Simulation summary

Within r2SCAN+rVV10, the (011) surface plane of C₁₂H₁₂BIN₈Pb (space group P-1) (terminated by I (out of CNH₃I), with H, Pb, C (out of C₂H), N, half a layer of H, CH (out of C₂H), NH, C, C₂N, CNH₃ (out of CNH₃I) and CH beneath) is found to have a specific surface energy of 0.20 J m⁻².
Within r2SCAN with HSE06 band edges, a S-on-O antisite in Y₄Si₂O₇S₃ (space group I4₁/amd) (site 8e at 0 0.25 0.15, in the growth that favours it most) is found to have a formation energy for E_F in the middle of the band gap of 1.95 eV.